Simulation summary

Q: What does mBEEF give for Sn4AsI2Br3 in C2/m (remark: doubtful: it includes the strain energy of another functional's geometry)?
A: The E_f is -0.5 eV/atom.

Q: What does HSE12s give for Heusler NbNi2Ga in Fm-3m?
A: The lowest zone-center optical phonon frequency (negative if imaginary) is 146.6 cm^-1.